Calculated properties

With r2SCAN meta-GGA, we obtain for alpha-Ti2Se an average Ti vibrational frequency ω_av of 224 cm^-1 and an average Se vibrational frequency ω_av of 192 cm^-1.

With r2SCAN meta-GGA, we obtain for fluorite-type thulium dihydride an average Tm vibrational frequency ω_av of 111 cm^-1 and an average H vibrational frequency ω_av of 1079 cm^-1.

Calculations on yttrium scandium aluminum garnet (Y3Sc2Al3O12) (Ia-3d) with r2SCAN meta-GGA yield an average Y vibrational frequency ω_av of 182 cm^-1, an average Sc vibrational frequency ω_av of 306 cm^-1, an average Al vibrational frequency ω_av of 473 cm^-1 and an average O vibrational frequency ω_av of 459 cm^-1.

With r2SCAN meta-GGA, we obtain for BiMg2O2(PO4) (Pnma) an average Bi vibrational frequency ω_av of 117 cm^-1, an average Mg vibrational frequency ω_av of 332 cm^-1, an average P vibrational frequency ω_av of 643 cm^-1 and an average O vibrational frequency ω_av of 479 cm^-1.

Calculations on Sr3EuRhO6 (R-3c) with r2SCAN meta-GGA yield an average Sr vibrational frequency ω_av of 142 cm^-1, an average Eu vibrational frequency ω_av of 148 cm^-1, an average Rh vibrational frequency ω_av of 247 cm^-1 and an average O vibrational frequency ω_av of 373 cm^-1.

Calculations on Ca3BCNCl2 (Pnma) with r2SCAN meta-GGA yield an average Ca vibrational frequency ω_av of 196 cm^-1, an average B vibrational frequency ω_av of 727 cm^-1, an average C vibrational frequency ω_av of 544 cm^-1, an average N vibrational frequency ω_av of 499 cm^-1 and an average Cl vibrational frequency ω_av of 161 cm^-1.

With r2SCAN+rVV10, we obtain for InIrF6 (C2/m) an average In vibrational frequency ω_av of 174 cm^-1, an average Ir vibrational frequency ω_av of 183 cm^-1 and an average F vibrational frequency ω_av of 329 cm^-1.

With r2SCAN meta-GGA, we obtain for AgCuAl2O4 (P-6m2) an average Ag vibrational frequency ω_av of 141 cm^-1, an average Cu vibrational frequency ω_av of 172 cm^-1, an average Al vibrational frequency ω_av of 423 cm^-1 and an average O vibrational frequency ω_av of 520 cm^-1.